{"compound": "Hg4Te3S", "space_group": "P-4m2", "method": "HSE06", "theoretical E_gap [eV]": 0.00}
{"compound": "Zn3TeS2", "space_group": "Cc", "method": "G0W0 with spin-orbit coupling", "theoretical E_gap [eV]": 2.80}